Simulation summary

crystal	symmetry	case	experimental value	theory	result
NbW3S4Se4	R3m	two-dimensional crystal, 1 layer	-	DFT (LDA)	density of states within about 0.2 eV of the Fermi energy 0.412 states/eV per atom
wurtzite zinc(II) oxide	P63mc	(10-10)-oriented surface, 14.2 Å film	bulk ZnO (P63mc): band gap 3.2 eV (bulk)	HSE06@PBE	theoretical VBM–CBM gap 2.43 eV
A15 Nb3Pb	Pm-3n	neutral V_Pb, 32-atom cell, Pb-rich	-	DFT-PBEsol	formation energy 3.66 eV
Fe4TeSeO12	Cmmm	-	-	SevenNet-0 (machine-learned potential)	volume 10.8 A^3/atom
ordered Hf0.5Zr0.5O2	I41/a	-	-	HSE06@PBE	theoretical VBM–CBM gap 6.28 eV
TlGaPAs	R3m	(11-20)-oriented surface, 6.2 Å film	-	DFT-PBEsol	surface energy per unit area 0.58 J/m^2
TiSiC2	P3m1	(11-20)-oriented surface, 8.0 Å film	-	vdW-DF-C09	E_vac − E_VBM 3.96 eV
Ta2NbN3	Amm2	C_N (next to 2 Nb and 4 Ta), 1 in 15	-	MACE-MPA-0 (machine-learned potential)	energy of substitution 1.91 eV